Relaxed structures from a DFT study of interstitial He at the C core of the basal 90° Shockley partial in SiC (P63mc)

They can include metastable forms and reference structures, such as a clean host or a free molecule. Learned potentials proposed many of the starting structures, and made any amorphous part.

The defect in the dipole's cell (C448HeSi448, charge -1, net moment 1 μB), relaxed in r2SCAN:
897
Lattice="19.5527 -20.1928 -1.5565 17.7566 20.1928 1.5522 0 0 12.3107" pbc="T T T"
Si 8.984 -2.366 -0.159
C 17.574 -17.968 -0.017
Si 19.367 -17.346 -0.014
C 19.453 -15.451 -0.013
Si 15.939 -14.798 -0.012
Si 21.244 -14.828 -0.014
C 15.971 -12.908 -0.011
C 21.284 -12.923 -0.013
Si 14.207 -12.277 -0.01
Si 19.514 -12.291 -0.012
Si 24.854 -12.314 -0.017
C 14.208 -10.405 -0.009
C 19.523 -10.398 -0.009
C 24.867 -10.4 -0.012
Si 12.432 -9.793 -0.01
Si 17.745 -9.768 -0.008
Si 23.086 -9.759 -0.01
Si 28.435 -9.765 -0.012
C 12.418 -7.922 -0.014
C 17.725 -7.876 -0.005
C 23.079 -7.847 -0.006
C 28.444 -7.834 -0.006
Si 8.885 -7.342 -0.026
Si 14.176 -7.286 -0.007
Si 19.494 -7.244 -0.005
Si 24.86 -7.201 -0.005
Si 30.236 -7.209 -0.014
C 8.892 -5.493 -0.049
C 14.141 -5.412 -0.003
C 19.443 -5.354 -0.002
C 24.832 -5.289 0
C 30.261 -5.291 -0.019
Si 10.65 -4.885 -0.007
Si 5.406 -4.807 -0.025
Si 15.883 -4.752 0
Si 21.206 -4.709 -0.004
Si 32.082 -4.692 -0.011
Si 26.621 -4.621 0.034
C 10.664 -3.058 0.008
C 5.473 -2.938 -0.033
C 15.79 -2.862 0.007
C 21.094 -2.813 -0.006
C 32.16 -2.787 -0.017
Si 14.006 -2.258 0.01
Si 3.77 -2.242 -0.01
Si 19.274 -2.2 0.001
Si 24.645 -2.118 0.016
Si 30.374 -2.111 -0.028
C 13.822 -0.371 0.027
C 3.913 -0.346 -0.007
C 19.067 -0.315 0.004
C 35.997 -0.307 -0.011
Si 5.722 0.238 0.034
C 26.566 -2.687 0.094
Si 12.03 0.222 0.07
He 7.771 0.554 0.289
Si 27.17 0.536 0.373
Si 9.506 0.19 1.306
C 8.077 -2.977 1.395
Si 25.081 0.534 1.408
C 8.995 2.107 1.441
C 20.224 -17.982 1.529
C 22.118 -15.468 1.526
C 16.805 -15.434 1.525
Si 23.921 -14.855 1.521
Si 18.584 -14.811 1.524
C 13.327 -12.885 1.53
C 18.624 -12.914 1.526
C 23.954 -12.94 1.523
Si 16.858 -12.284 1.527
Si 22.18 -12.298 1.526
C 11.551 -10.412 1.53
C 16.863 -10.401 1.529
C 22.193 -10.396 1.529
C 27.542 -10.411 1.526
Si 9.775 -9.805 1.528
Si 15.087 -9.779 1.531
Si 20.411 -9.765 1.53
Si 25.763 -9.758 1.528
C 9.769 -7.942 1.516
C 15.068 -7.897 1.532
C 20.395 -7.864 1.533
C 25.764 -7.834 1.532
Si 11.536 -7.329 1.53
Si 16.828 -7.259 1.534
Si 22.17 -7.228 1.533
Si 27.551 -7.191 1.537
C 11.522 -5.475 1.534
C 6.262 -5.445 1.515
C 16.78 -5.375 1.538
C 22.123 -5.333 1.536
C 27.558 -5.271 1.549
Si 8.033 -4.84 1.47
Si 13.253 -4.793 1.537
Si 18.533 -4.729 1.538
Si 23.896 -4.678 1.537
Si 29.385 -4.659 1.534
C 2.884 -2.869 1.536
C 13.196 -2.908 1.549
C 18.423 -2.836 1.541
C 23.78 -2.784 1.54
C 29.454 -2.762 1.534
Si 6.35 -2.313 1.508
Si 11.427 -2.323 1.542
Si 16.62 -2.22 1.55
Si 21.944 -2.177 1.538
Si 33.115 -2.176 1.526
C 1.319 -0.319 1.546
C 21.699 -0.295 1.536
C 33.353 -0.283 1.499
Si 19.9 0.326 1.547
Si 35.154 0.333 1.521
Si 29.924 0.392 1.525
C 3.343 2.189 1.543
C 19.73 2.219 1.548
Si 5.177 2.79 1.536
Si 10.761 2.76 1.532
Si 21.472 2.864 1.545
Si 31.856 2.892 1.543
C 5.246 4.698 1.535
C 10.698 4.665 1.54
C 16.072 4.71 1.548
C 21.399 4.749 1.549
C 31.92 4.778 1.543
Si 7.056 5.302 1.519
Si 12.475 5.314 1.547
Si 17.841 5.353 1.548
Si 28.427 5.457 1.55
C 7.078 7.228 1.532
C 12.449 7.226 1.546
C 17.802 7.249 1.547
C 28.427 7.321 1.545
Si 10.657 7.85 1.543
Si 16.016 7.867 1.547
Si 21.345 7.888 1.548
C 10.66 9.77 1.545
C 16.009 9.762 1.547
C 21.332 9.766 1.545
C 26.646 9.776 1.543
Si 14.232 10.399 1.547
Si 19.561 10.396 1.545
Si 24.87 10.388 1.543
C 14.253 12.306 1.548
C 19.573 12.285 1.545
C 24.869 12.254 1.538
Si 16.042 12.928 1.547
Si 21.349 12.901 1.542
C 16.095 14.821 1.548
C 21.386 14.778 1.54
Si 17.892 15.449 1.547
C 17.998 17.344 1.549
Si 16.252 17.992 1.548
Si 27.662 -2.095 1.609
C 6.333 -0.517 1.565
C 11.261 -0.437 1.588
C 16.406 -0.334 1.567
Si 3.127 0.294 1.559
Si 14.582 0.278 1.594
C 14.389 2.173 1.56
C 30.081 2.286 1.559
C 24.912 2.385 1.555
Si 16.157 2.817 1.554
Si 26.663 2.99 1.604
C 26.666 4.845 1.576
Si 23.149 5.404 1.555
C 23.121 7.282 1.55
Si 26.652 7.917 1.551
C 28.154 -0.242 1.74
C 8.706 -0.539 2.734
Si 8.873 -2.339 2.948
Si 8.886 -7.331 3.049
C 8.888 -5.473 3.026
Si 24.686 -2.122 3.048
C 30.816 -0.252 3.015
C 24.414 -0.239 3.005
Si 7.954 2.703 2.987
C 7.959 4.638 3.036
C 17.569 -17.966 3.062
Si 19.363 -17.343 3.064
C 19.45 -15.449 3.064
Si 15.949 -14.784 3.065
Si 21.241 -14.825 3.062
C 15.978 -12.899 3.067
C 21.282 -12.921 3.064
Si 14.21 -12.279 3.07
Si 19.512 -12.29 3.066
Si 24.857 -12.315 3.06
C 14.209 -10.408 3.07
C 19.522 -10.398 3.069
C 24.869 -10.401 3.066
Si 12.435 -9.797 3.069
Si 17.744 -9.769 3.07
Si 23.087 -9.759 3.068
Si 28.435 -9.764 3.068
C 12.423 -7.932 3.066
C 17.724 -7.877 3.073
C 23.079 -7.847 3.071
C 28.444 -7.833 3.077
Si 14.178 -7.287 3.07
Si 19.492 -7.244 3.073
Si 24.861 -7.202 3.071
Si 30.236 -7.209 3.078
C 14.142 -5.412 3.074
C 19.44 -5.355 3.076
C 24.835 -5.292 3.073
C 30.263 -5.292 3.085
Si 5.417 -4.804 3.066
Si 10.638 -4.843 3.059
Si 15.881 -4.749 3.078
Si 21.204 -4.711 3.075
Si 32.088 -4.7 3.074
Si 26.624 -4.624 3.078
C 10.623 -2.977 3.071
C 5.502 -2.936 3.074
C 15.784 -2.857 3.088
C 21.087 -2.818 3.076
C 32.18 -2.805 3.077
C 26.574 -2.691 3.081
Si 13.992 -2.252 3.098
Si 3.793 -2.236 3.076
Si 19.27 -2.201 3.081
Si 30.412 -2.114 3.07
C 3.946 -0.341 3.115
C 19.055 -0.317 3.08
C 35.988 -0.304 3.073
Si 5.782 0.231 3.095
Si 0.492 0.318 3.09
Si 17.255 0.308 3.095
Si 22.558 0.359 3.054
Si 32.559 0.358 3.051
C 6.074 2.134 3.057
C 11.67 2.113 3.104
C 17.076 2.202 3.09
C 22.357 2.245 3.086
C 32.707 2.253 3.075
Si 2.485 2.825 3.087
Si 13.456 2.774 3.102
Si 18.829 2.842 3.085
Si 24.073 2.929 3.105
Si 34.483 2.868 3.074
Si 29.276 2.997 3.094
C 13.382 4.677 3.088
C 18.745 4.729 3.086
C 24.033 4.8 3.104
C 29.3 4.849 3.084
Si 9.762 5.274 3.073
Si 15.16 5.331 3.089
Si 20.503 5.373 3.087
Si 25.784 5.445 3.11
Si 31.07 5.435 3.082
C 9.761 7.207 3.081
C 15.126 7.236 3.086
C 20.466 7.262 3.086
C 25.772 7.311 3.094
Si 7.98 7.859 3.075
Si 13.336 7.858 3.087
Si 18.686 7.878 3.085
Si 23.996 7.906 3.089
Si 29.311 7.918 3.085
C 13.335 9.765 3.087
C 18.675 9.764 3.084
C 23.986 9.771 3.083
Si 11.555 10.416 3.085
Si 16.901 10.398 3.085
Si 22.215 10.395 3.083
C 11.57 12.341 3.087
C 16.921 12.296 3.085
C 22.222 12.274 3.08
Si 13.368 12.948 3.086
Si 18.703 12.919 3.084
Si 23.997 12.881 3.075
C 13.411 14.848 3.086
C 18.754 14.807 3.085
Si 20.542 15.431 3.083
Si 15.222 15.465 3.086
C 15.324 17.363 3.086
Si 18.907 17.978 3.091
C 13.723 -0.371 3.158
Si 11.831 0.206 3.21
C 27.526 2.375 3.15
Si 27.874 0.563 3.445
Si 8.412 0.204 4.352
C 8.082 -3.004 4.518
Si 29.967 0.539 4.472
C 8.806 2.087 4.534
C 20.223 -17.978 4.601
Si 22.034 -17.359 4.601
C 22.116 -15.462 4.599
C 16.802 -15.436 4.604
Si 23.92 -14.853 4.593
Si 18.582 -14.811 4.603
C 13.324 -12.892 4.609
C 18.623 -12.914 4.605
C 23.954 -12.939 4.598
Si 16.858 -12.283 4.607
Si 22.18 -12.297 4.602
C 11.552 -10.413 4.608
C 16.862 -10.4 4.609
C 22.193 -10.396 4.606
C 27.541 -10.412 4.603
Si 9.775 -9.807 4.602
Si 15.087 -9.777 4.609
Si 20.412 -9.763 4.608
Si 25.763 -9.757 4.605
C 9.769 -7.946 4.588
C 15.067 -7.895 4.611
C 20.396 -7.862 4.611
C 25.763 -7.832 4.61
Si 11.534 -7.328 4.598
Si 16.828 -7.259 4.612
Si 22.173 -7.225 4.61
Si 27.546 -7.182 4.616
C 6.266 -5.459 4.598
C 11.519 -5.471 4.597
C 16.779 -5.375 4.617
C 22.13 -5.328 4.613
C 27.536 -5.247 4.628
Si 8.033 -4.859 4.566
Si 13.255 -4.802 4.614
Si 18.532 -4.729 4.616
Si 23.907 -4.671 4.61
Si 29.34 -4.608 4.611
C 2.889 -2.865 4.615
C 13.198 -2.923 4.629
C 18.421 -2.837 4.62
C 23.814 -2.768 4.603
C 29.336 -2.634 4.606
Si 11.426 -2.376 4.644
Si 6.399 -2.286 4.595
Si 16.62 -2.22 4.627
Si 21.955 -2.175 4.608
Si 33.125 -2.177 4.607
C 1.342 -0.317 4.638
C 16.42 -0.334 4.635
C 21.7 -0.295 4.585
C 33.352 -0.285 4.605
Si 19.898 0.326 4.608
Si 35.151 0.335 4.614
Si 25.121 0.385 4.603
C 3.363 2.191 4.629
C 14.406 2.177 4.636
C 19.725 2.219 4.623
C 24.959 2.283 4.636
C 30.139 2.389 4.622
Si 10.685 2.678 4.615
Si 5.207 2.774 4.616
Si 16.166 2.821 4.63
Si 21.465 2.864 4.622
Si 31.889 2.935 4.616
C 10.661 4.618 4.62
C 5.256 4.685 4.614
C 16.077 4.712 4.626
C 21.397 4.75 4.625
C 31.94 4.807 4.619
Si 7.066 5.288 4.593
Si 12.455 5.291 4.624
Si 17.843 5.355 4.625
Si 23.143 5.417 4.631
Si 28.427 5.447 4.633
C 7.082 7.22 4.609
C 12.439 7.213 4.623
C 17.803 7.25 4.624
C 23.117 7.29 4.627
C 28.427 7.314 4.626
Si 10.655 7.85 4.62
Si 16.017 7.868 4.624
Si 21.342 7.892 4.625
Si 26.653 7.915 4.629
C 10.66 9.77 4.623
C 16.01 9.763 4.624
C 21.331 9.768 4.622
C 26.646 9.774 4.62
Si 14.232 10.402 4.624
Si 19.561 10.398 4.623
Si 24.872 10.389 4.62
C 14.253 12.309 4.625
C 19.575 12.287 4.622
C 24.872 12.258 4.613
Si 16.043 12.929 4.624
Si 21.352 12.903 4.62
C 16.095 14.822 4.624
C 21.393 14.782 4.62
Si 17.893 15.45 4.624
C 17.998 17.347 4.629
Si 16.25 17.992 4.627
Si 27.382 -2.067 4.676
C 6.614 -0.394 4.662
Si 3.167 0.298 4.657
Si 14.608 0.282 4.655
Si 26.669 2.972 4.678
C 26.664 4.832 4.652
C 26.895 -0.235 4.802
C 11.041 -0.547 4.875
C 9.499 -0.551 5.614
Si 8.984 -2.383 6.001
C 17.571 -17.966 6.136
Si 19.363 -17.342 6.137
C 19.451 -15.448 6.14
Si 15.939 -14.797 6.143
Si 21.241 -14.823 6.139
C 15.971 -12.907 6.145
C 21.283 -12.92 6.141
Si 14.207 -12.277 6.146
Si 19.513 -12.289 6.143
Si 24.854 -12.312 6.137
C 14.207 -10.405 6.147
C 19.522 -10.397 6.146
C 24.867 -10.399 6.143
Si 12.432 -9.793 6.147
Si 17.745 -9.768 6.147
Si 23.086 -9.758 6.145
Si 28.435 -9.765 6.143
C 12.417 -7.923 6.145
C 23.079 -7.847 6.149
C 28.444 -7.834 6.149
Si 8.887 -7.352 6.126
Si 24.861 -7.201 6.15
Si 30.236 -7.209 6.141
C 8.896 -5.508 6.103
C 30.26 -5.292 6.136
Si 10.651 -4.891 6.148
Si 5.416 -4.805 6.131
Si 32.081 -4.693 6.144
C 5.499 -2.921 6.128
C 21.093 -2.813 6.149
C 32.159 -2.787 6.137
Si 30.373 -2.11 6.126
C 24.237 -0.264 6.107
C 35.998 -0.305 6.145
C 30.635 -0.218 6.079
Si 22.494 0.349 6.134
Si 32.489 0.369 6.122
Si 7.957 2.719 6.105
C 7.959 4.645 6.136
C 17.725 -7.876 6.15
Si 14.175 -7.286 6.151
Si 19.493 -7.243 6.15
C 14.138 -5.41 6.157
C 19.442 -5.353 6.153
C 24.832 -5.288 6.155
Si 15.881 -4.751 6.157
Si 21.206 -4.709 6.151
Si 26.621 -4.621 6.189
C 10.664 -3.064 6.167
C 15.785 -2.86 6.167
C 26.566 -2.686 6.249
Si 13.999 -2.257 6.172
Si 3.795 -2.237 6.155
Si 19.274 -2.2 6.156
Si 24.646 -2.118 6.171
C 13.8 -0.369 6.199
C 4.049 -0.345 6.211
C 19.066 -0.314 6.16
Si 5.938 0.239 6.25
Si 0.487 0.321 6.159
Si 17.251 0.309 6.175
C 6.099 2.14 6.178
C 11.696 2.116 6.16
C 17.075 2.202 6.171
C 22.349 2.244 6.156
C 32.693 2.255 6.153
C 27.515 2.353 6.229
Si 13.468 2.789 6.165
Si 18.829 2.839 6.165
Si 24.067 2.933 6.158
Si 29.268 2.946 6.177
Si 34.477 2.866 6.154
C 13.386 4.685 6.164
C 18.745 4.728 6.165
C 24.03 4.802 6.162
C 29.294 4.818 6.17
Si 9.761 5.277 6.153
Si 15.163 5.335 6.163
Si 20.504 5.372 6.165
Si 25.784 5.443 6.184
Si 31.064 5.423 6.16
C 9.761 7.208 6.158
C 15.127 7.238 6.163
C 20.467 7.261 6.164
C 25.772 7.309 6.17
Si 7.979 7.858 6.151
Si 13.336 7.856 6.161
Si 18.686 7.878 6.163
Si 23.996 7.905 6.166
Si 29.312 7.919 6.163
C 13.336 9.762 6.162
C 18.675 9.764 6.162
C 23.987 9.77 6.159
Si 11.557 10.411 6.162
Si 16.901 10.398 6.163
Si 22.215 10.393 6.16
C 11.576 12.329 6.165
C 16.921 12.296 6.163
C 22.222 12.271 6.158
Si 13.371 12.945 6.166
Si 18.703 12.919 6.161
Si 23.997 12.872 6.154
C 13.417 14.845 6.168
C 18.755 14.808 6.162
Si 20.543 15.434 6.16
Si 15.225 15.463 6.165
C 15.33 17.361 6.166
Si 18.912 17.98 6.17
Si 12.001 0.22 6.253
Si 27.17 0.536 6.528
Si 9.426 0.199 7.401
C 8.076 -3.034 7.538
Si 8.034 -4.878 7.622
Si 25.081 0.534 7.563
C 8.972 2.095 7.592
C 20.218 -17.979 7.676
Si 22.028 -17.359 7.676
C 22.114 -15.462 7.677
C 16.805 -15.434 7.681
Si 18.584 -14.81 7.68
Si 23.917 -14.849 7.672
C 13.327 -12.885 7.685
C 18.624 -12.914 7.682
C 23.953 -12.936 7.676
Si 16.858 -12.284 7.683
Si 22.179 -12.297 7.68
C 11.551 -10.414 7.687
C 16.862 -10.401 7.685
C 22.192 -10.395 7.684
C 27.542 -10.411 7.681
Si 9.775 -9.807 7.684
Si 15.087 -9.779 7.686
Si 20.411 -9.764 7.686
Si 25.762 -9.757 7.683
C 9.769 -7.944 7.674
C 15.068 -7.897 7.687
C 20.395 -7.864 7.688
C 25.764 -7.834 7.688
Si 11.534 -7.327 7.689
Si 16.828 -7.259 7.69
Si 22.17 -7.228 7.688
Si 27.551 -7.191 7.693
C 6.259 -5.457 7.671
C 11.516 -5.469 7.697
C 16.78 -5.375 7.694
C 22.123 -5.333 7.691
C 27.558 -5.271 7.705
Si 13.248 -4.79 7.695
Si 18.533 -4.728 7.693
Si 23.896 -4.678 7.692
Si 29.385 -4.659 7.689
C 2.885 -2.873 7.685
C 13.179 -2.901 7.711
C 18.423 -2.836 7.696
C 23.781 -2.784 7.695
C 29.453 -2.762 7.689
Si 6.376 -2.358 7.678
Si 11.405 -2.314 7.701
Si 16.62 -2.219 7.706
Si 21.945 -2.177 7.693
Si 33.112 -2.176 7.679
C 1.33 -0.318 7.694
C 16.406 -0.333 7.723
C 21.7 -0.294 7.69
C 33.348 -0.283 7.652
Si 3.143 0.301 7.703
Si 19.902 0.327 7.701
Si 35.147 0.335 7.671
Si 29.923 0.392 7.68
C 3.345 2.195 7.695
C 14.39 2.176 7.717
C 19.731 2.219 7.703
C 30.081 2.286 7.714
C 24.912 2.385 7.71
Si 5.179 2.793 7.69
Si 10.756 2.751 7.687
Si 16.158 2.819 7.709
Si 21.473 2.864 7.7
Si 31.856 2.892 7.698
C 5.246 4.698 7.688
C 10.691 4.658 7.696
C 16.072 4.711 7.704
C 21.4 4.749 7.704
C 26.666 4.845 7.731
C 31.92 4.778 7.699
Si 7.056 5.304 7.67
Si 12.472 5.311 7.702
Si 17.841 5.354 7.703
Si 23.15 5.404 7.71
Si 28.427 5.457 7.705
C 7.078 7.229 7.687
C 12.446 7.224 7.701
C 17.802 7.249 7.702
C 23.122 7.282 7.705
C 28.428 7.32 7.701
Si 10.656 7.849 7.698
Si 16.015 7.868 7.702
Si 21.345 7.888 7.702
Si 26.653 7.916 7.707
C 10.66 9.77 7.701
C 16.009 9.763 7.702
C 21.332 9.765 7.699
C 26.647 9.776 7.698
Si 14.231 10.399 7.702
Si 19.561 10.397 7.7
Si 24.87 10.385 7.698
C 24.87 12.25 7.693
C 14.253 12.306 7.703
C 19.575 12.286 7.7
Si 16.042 12.927 7.702
Si 21.352 12.902 7.697
C 16.095 14.821 7.703
C 21.394 14.782 7.695
Si 17.893 15.448 7.701
C 17.999 17.343 7.704
Si 16.252 17.992 7.703
Si 27.662 -2.095 7.765
C 11.181 -0.424 7.785
Si 14.583 0.282 7.751
Si 26.663 2.99 7.76
C 6.749 -0.523 7.896
C 28.154 -0.242 7.895
C 8.28 -0.532 8.646
Si 8.809 -2.36 9.081
Si 7.938 2.712 9.14
C 17.569 -17.967 9.217
Si 19.362 -17.344 9.218
C 19.45 -15.45 9.219
Si 15.95 -14.784 9.221
Si 21.241 -14.825 9.218
C 15.978 -12.9 9.223
C 21.282 -12.921 9.219
Si 14.21 -12.279 9.225
Si 19.512 -12.29 9.222
Si 24.855 -12.315 9.215
C 14.209 -10.408 9.226
C 19.522 -10.398 9.224
C 24.869 -10.4 9.221
Si 12.434 -9.797 9.225
Si 17.744 -9.769 9.225
Si 23.087 -9.759 9.223
Si 28.435 -9.764 9.223
C 12.423 -7.93 9.222
C 17.724 -7.877 9.228
C 23.079 -7.847 9.226
C 28.443 -7.833 9.232
Si 8.885 -7.337 9.208
Si 14.178 -7.287 9.225
Si 19.493 -7.244 9.228
Si 24.861 -7.203 9.227
Si 30.236 -7.209 9.233
C 8.882 -5.48 9.187
C 14.141 -5.411 9.228
C 19.441 -5.355 9.231
C 24.835 -5.292 9.228
C 30.263 -5.292 9.241
Si 5.411 -4.816 9.219
Si 10.622 -4.833 9.216
Si 15.881 -4.749 9.233
Si 21.205 -4.711 9.23
Si 32.088 -4.7 9.23
Si 26.624 -4.624 9.234
C 5.492 -2.942 9.22
C 10.58 -2.942 9.228
C 15.783 -2.857 9.242
C 21.088 -2.818 9.231
C 32.179 -2.805 9.233
C 26.574 -2.691 9.237
Si 3.779 -2.25 9.225
Si 19.272 -2.201 9.235
Si 24.686 -2.122 9.203
Si 30.411 -2.115 9.226
C 3.951 -0.351 9.242
C 19.059 -0.317 9.233
C 30.815 -0.252 9.17
C 35.978 -0.304 9.218
C 24.414 -0.239 9.16
Si 0.475 0.32 9.227
Si 17.261 0.309 9.248
Si 22.559 0.358 9.209
Si 32.558 0.358 9.205
C 6.059 2.132 9.213
C 17.078 2.203 9.245
C 22.358 2.245 9.241
C 32.706 2.253 9.23
Si 18.83 2.842 9.24
Si 34.482 2.868 9.228
Si 29.276 2.997 9.249
C 7.953 4.64 9.19
C 13.381 4.679 9.244
C 18.746 4.729 9.241
C 29.3 4.849 9.24
Si 9.759 5.273 9.229
Si 15.16 5.332 9.244
Si 20.504 5.374 9.242
Si 31.071 5.434 9.238
C 9.759 7.205 9.236
C 15.125 7.237 9.242
C 20.467 7.262 9.241
C 25.772 7.31 9.25
Si 7.979 7.859 9.229
Si 13.335 7.857 9.242
Si 18.686 7.878 9.24
Si 23.996 7.905 9.244
Si 29.312 7.917 9.241
C 13.334 9.764 9.242
C 18.675 9.764 9.239
C 23.986 9.769 9.238
Si 11.555 10.415 9.24
Si 16.901 10.397 9.24
Si 22.214 10.392 9.238
C 11.57 12.34 9.243
C 16.921 12.295 9.24
C 22.22 12.269 9.236
Si 13.368 12.948 9.241
Si 18.703 12.917 9.239
Si 23.994 12.871 9.23
C 13.41 14.848 9.24
C 18.754 14.805 9.239
Si 20.541 15.428 9.235
Si 15.221 15.464 9.24
C 15.321 17.362 9.239
Si 18.908 17.978 9.241
Si 13.991 -2.251 9.253
C 13.723 -0.368 9.31
Si 5.755 0.235 9.276
C 11.67 2.117 9.259
C 27.526 2.375 9.306
Si 13.457 2.778 9.257
Si 24.073 2.929 9.26
C 24.033 4.8 9.259
Si 25.784 5.445 9.265
Si 11.841 0.214 9.371
Si 27.874 0.563 9.601
Si 8.332 0.196 10.461
Si 29.967 0.538 10.629
C 9.768 -7.943 10.748
C 11.514 -5.461 10.748
Si 8.022 -4.858 10.723
C 8.056 -2.997 10.673
C 21.7 -0.295 10.74
C 8.787 2.075 10.676
Si 7.06 5.291 10.748
C 20.222 -17.982 10.755
Si 22.032 -17.365 10.757
C 22.116 -15.466 10.755
C 16.803 -15.437 10.76
Si 23.919 -14.852 10.751
Si 18.584 -14.813 10.76
C 13.323 -12.892 10.764
C 18.624 -12.915 10.761
C 23.953 -12.938 10.754
Si 16.858 -12.284 10.763
Si 22.18 -12.298 10.758
C 11.551 -10.413 10.763
C 16.863 -10.401 10.765
C 22.193 -10.396 10.761
C 27.541 -10.412 10.759
Si 9.775 -9.806 10.76
Si 15.087 -9.777 10.764
Si 20.412 -9.764 10.763
Si 25.762 -9.757 10.761
C 15.068 -7.895 10.765
C 20.397 -7.862 10.766
C 25.763 -7.832 10.766
Si 11.532 -7.323 10.752
Si 16.828 -7.259 10.767
Si 22.173 -7.226 10.766
Si 27.546 -7.182 10.771
C 6.26 -5.463 10.752
C 16.78 -5.375 10.77
C 22.13 -5.328 10.768
C 27.536 -5.247 10.783
Si 13.255 -4.802 10.768
Si 18.533 -4.729 10.771
Si 23.907 -4.671 10.766
Si 29.34 -4.608 10.766
C 2.874 -2.873 10.76
C 13.195 -2.924 10.779
C 18.423 -2.837 10.774
C 23.814 -2.768 10.758
C 29.336 -2.634 10.762
Si 11.425 -2.369 10.797
Si 6.364 -2.297 10.763
Si 16.624 -2.22 10.779
Si 21.956 -2.175 10.763
Si 33.125 -2.177 10.763
Si 27.382 -2.067 10.831
C 6.55 -0.403 10.816
C 1.307 -0.319 10.764
C 16.428 -0.334 10.785
C 33.352 -0.285 10.76
Si 3.107 0.301 10.771
Si 14.621 0.284 10.803
Si 19.899 0.326 10.763
Si 35.15 0.334 10.767
Si 25.121 0.385 10.759
C 3.343 2.193 10.768
C 14.409 2.178 10.788
C 19.725 2.219 10.778
C 24.959 2.283 10.792
C 30.139 2.388 10.778
Si 10.682 2.674 10.771
Si 5.185 2.79 10.769
Si 16.168 2.823 10.784
Si 21.466 2.864 10.777
Si 31.89 2.934 10.772
Si 26.669 2.972 10.833
C 10.656 4.615 10.776
C 5.248 4.695 10.763
C 16.078 4.713 10.781
C 21.397 4.75 10.78
C 26.664 4.832 10.807
C 31.94 4.806 10.774
Si 12.453 5.29 10.78
Si 17.844 5.355 10.78
Si 23.143 5.417 10.786
Si 28.427 5.446 10.789
C 7.08 7.221 10.764
C 12.438 7.213 10.779
C 17.803 7.25 10.779
C 23.118 7.29 10.783
C 28.427 7.313 10.781
Si 10.654 7.85 10.775
Si 16.017 7.868 10.779
Si 21.342 7.891 10.78
Si 26.653 7.915 10.785
C 10.66 9.77 10.778
C 16.01 9.763 10.779
C 21.33 9.766 10.778
C 26.646 9.774 10.776
Si 14.232 10.402 10.779
Si 19.56 10.396 10.778
Si 24.871 10.386 10.775
C 14.252 12.309 10.779
C 19.573 12.285 10.778
C 24.87 12.254 10.769
Si 16.042 12.928 10.779
Si 21.349 12.898 10.775
C 16.093 14.821 10.778
C 21.389 14.776 10.773
Si 17.89 15.448 10.777
C 17.993 17.345 10.776
Si 16.245 17.992 10.777
C 11.047 -0.542 11.002
C 26.895 -0.235 10.957
C 9.523 -0.55 11.683
C 30.637 -0.219 12.235
C 24.237 -0.264 12.263
Si 0.484 0.318 12.312
Si 17.252 0.308 12.33
Si 22.494 0.349 12.29
Si 32.492 0.369 12.279
C 6.052 2.148 12.314
C 11.7 2.118 12.31
C 17.075 2.201 12.326
C 22.349 2.244 12.312
C 32.695 2.254 12.31
Si 7.944 2.729 12.262
Si 13.471 2.79 12.318
Si 18.829 2.839 12.321
Si 24.067 2.933 12.314
Si 29.268 2.945 12.332
Si 34.479 2.865 12.311
C 7.955 4.647 12.29
C 13.388 4.686 12.318
C 18.745 4.727 12.32
C 24.03 4.802 12.318
C 29.294 4.818 12.326
Si 9.761 5.278 12.31
Si 15.164 5.336 12.318
Si 20.504 5.372 12.32
Si 25.784 5.443 12.339
Si 31.064 5.423 12.316
C 9.761 7.208 12.313
C 15.128 7.238 12.318
C 20.467 7.261 12.319
C 25.771 7.309 12.326
Si 7.979 7.858 12.307
Si 13.337 7.856 12.316
Si 18.686 7.877 12.319
Si 23.996 7.905 12.322
Si 29.311 7.919 12.318
C 13.336 9.763 12.316
C 18.675 9.763 12.318
C 23.986 9.77 12.316
Si 11.557 10.411 12.317
Si 16.9 10.397 12.318
Si 22.214 10.392 12.316
C 11.576 12.329 12.32
C 16.919 12.295 12.318
C 22.22 12.269 12.314
Si 13.37 12.945 12.321
Si 18.701 12.917 12.317
Si 23.995 12.869 12.309
C 13.417 14.845 12.323
C 18.75 14.805 12.316
Si 20.536 15.428 12.313
Si 15.225 15.463 12.32
C 15.33 17.361 12.32
Si 18.899 17.977 12.316
C 27.515 2.353 12.385
